Computed values

Task: estimate the r2SCAN+U shifted to the HSE06 gap result for TlCoInF6 (C2/m).
Answer: direct absorption edge (α = 1 μm⁻¹) 4.17 eV, calculated absorption onset energy minus bandgap 0.30 eV, direct absorption edge (α = 10 μm⁻¹) 6.30 eV, direct optical absorption coefficient α at λ = 589 nm 0.00 per μm and ideal solar cell efficiency η (thickness L = 0.5 μm, direct absorption) 0.0 %

Q: What does r2SCAN shifted to the HSE06 gap give for Sr3Ga3Ge2SbO14 (P321)?
A: The direct absorption edge (α = 1 μm⁻¹) is 5.27 eV, the calculated absorption onset energy minus bandgap is 0.22 eV, the direct absorption edge (α = 10 μm⁻¹) is 5.86 eV, the direct optical absorption coefficient α at λ = 589 nm is 0.00 per μm and the ideal solar cell efficiency η (thickness L = 0.5 μm, direct absorption) is 0.0 %.

Task: estimate the r2SCAN+U shifted to the HSE06 gap result for CeGa₃(BO₃)₄ (R32).
Answer: direct absorption edge (α = 1 μm⁻¹) 6.04 eV, calculated absorption onset energy minus bandgap 1.46 eV, direct absorption edge (α = 10 μm⁻¹) 8.39 eV, direct optical absorption coefficient α at λ = 589 nm 0.00 per μm and ideal solar cell efficiency η (thickness L = 0.5 μm, direct absorption) 0.0 %

Q: What does r2SCAN+U shifted to the HSE06 gap give for barium calcium vanadium fluoride (BaCaVF₆) (P-31c)?
A: The direct absorption edge (α = 1 μm⁻¹) is 5.23 eV, the calculated absorption onset energy minus bandgap is 1.96 eV, the direct absorption edge (α = 10 μm⁻¹) is 9.20 eV, the direct optical absorption coefficient α at λ = 589 nm is 0.00 per μm and the ideal solar cell efficiency η (thickness L = 0.5 μm, direct absorption) is 0.0 %.

Task: estimate the r2SCAN shifted to the HSE06 gap+SOC result for cesium uranium molybdenum oxide (Cs₄U₃Mo₃O₂₀) (P1).
Answer: direct absorption edge (α = 1 μm⁻¹) 3.79 eV, calculated absorption onset energy minus bandgap 0.02 eV, direct absorption edge (α = 10 μm⁻¹) 4.62 eV, direct optical absorption coefficient α at λ = 589 nm 0.00 per μm and ideal solar cell efficiency η (thickness L = 0.5 μm, direct absorption) 0.3 %

Q: What does r2SCAN shifted to the HSE06 gap give for Nd2NCl2F (Ibam) (remark: 4f levels left out)?
A: The direct absorption edge (α = 1 μm⁻¹) is 4.71 eV, the calculated absorption onset energy minus bandgap is 1.06 eV, the direct absorption edge (α = 10 μm⁻¹) is 4.86 eV, the direct optical absorption coefficient α at λ = 589 nm is 0.00 per μm and the ideal solar cell efficiency η (thickness L = 0.5 μm, direct absorption) is 0.0 %.

Task: estimate the r2SCAN+U+rVV10 shifted to the HSE06 gap result for cesium potassium manganese bromide (Cs₂KMn₂Br₇) (I4/mmm).
Answer: direct absorption edge (α = 1 μm⁻¹) 4.81 eV, calculated absorption onset energy minus bandgap 0.35 eV, direct absorption edge (α = 10 μm⁻¹) 5.06 eV, direct optical absorption coefficient α at λ = 589 nm 0.00 per μm and ideal solar cell efficiency η (thickness L = 0.5 μm, direct absorption) 0.0 %

Task: estimate the r2SCAN shifted to the HSE06 gap result for lithium silver chloride (LiAg₅Cl₆) (C2/m).
Answer: direct absorption edge (α = 1 μm⁻¹) 4.39 eV, calculated absorption onset energy minus bandgap 1.69 eV, direct absorption edge (α = 10 μm⁻¹) 4.76 eV, direct optical absorption coefficient α at λ = 589 nm 0.00 per μm and ideal solar cell efficiency η (thickness L = 0.5 μm, direct absorption) 0.2 %

Task: estimate the r2SCAN+rVV10 shifted to the HSE06 gap result for CsTl2TmCl6 (R3) (remark: 4f levels left out).
Answer: direct absorption edge (α = 1 μm⁻¹) 5.40 eV, calculated absorption onset energy minus bandgap 0.17 eV, direct absorption edge (α = 10 μm⁻¹) 5.41 eV, direct optical absorption coefficient α at λ = 589 nm 0.00 per μm and ideal solar cell efficiency η (thickness L = 0.5 μm, direct absorption) 0.0 %

Q: What does r2SCAN+rVV10 shifted to the HSE06 gap give for sodium lead yttrium bromide (NaPbYBr₆) (P-31c)?
A: The direct absorption edge (α = 1 μm⁻¹) is 4.44 eV, the calculated absorption onset energy minus bandgap is 0.27 eV, the direct absorption edge (α = 10 μm⁻¹) is 4.58 eV, the direct optical absorption coefficient α at λ = 589 nm is 0.00 per μm and the ideal solar cell efficiency η (thickness L = 0.5 μm, direct absorption) is 0.0 %.

Task: estimate the r2SCAN shifted to the HSE06 gap result for KInAs₂O₇ (P-1).
Answer: direct absorption edge (α = 1 μm⁻¹) 5.14 eV, calculated absorption onset energy minus bandgap 0.35 eV, direct absorption edge (α = 10 μm⁻¹) 6.07 eV, direct optical absorption coefficient α at λ = 589 nm 0.00 per μm and ideal solar cell efficiency η (thickness L = 0.5 μm, direct absorption) 0.0 %

Q: What does r2SCAN+rVV10 shifted to the HSE06 gap give for potassium calcium protactinium sulfide (K₃Ca₂PaS₆) (C2/m)?
A: The direct absorption edge (α = 1 μm⁻¹) is 3.58 eV, the calculated absorption onset energy minus bandgap is 0.02 eV, the direct absorption edge (α = 10 μm⁻¹) is 3.88 eV, the direct optical absorption coefficient α at λ = 589 nm is 0.00 per μm and the ideal solar cell efficiency η (thickness L = 0.5 μm, direct absorption) is 0.7 %.